| formula | symmetry | case | theory | result |
|---|---|---|---|---|
| Si7C | Pmm2 | uniaxial strain ε = -1.2% along [010] | LDA | strain energy 1.538 meV per atom; uniaxial stress (tension positive) -2.357 GPa |
| Heusler TiCo2Ga | - | (001) biaxial strain, ε_∥ = +4.5%, ε_⊥ = 0 | PBEsol | lowest zone-center optical phonon frequency (negative if imaginary) 173.7 cm-1 |